[PBEsol] Ga6TeSe5, neutral vacancy on the Ga sublattice (next to 1 Ga, 2 Se and 1 Te) in a sheet, periodic cell with 36 atoms: electron affinity = 5.35 eV
[PBEsol] alpha-trisilicon tetranitride, neutral vacancy on the N sublattice (site 4 of 4), periodic cell with 28 atoms: mean outward shift of the defect site's first shell of neighbours = -0.086 Å, largest shift of a host atom = 0.086 Å